ordered Mg<sub>0.5</sub>Zn<sub>0.5</sub>Se in R-3m by revPBE+D3(BJ) (remark: doubtful) -> average high-frequency dielectric constant 8.821, directionally averaged long-wavelength refractive index 2.970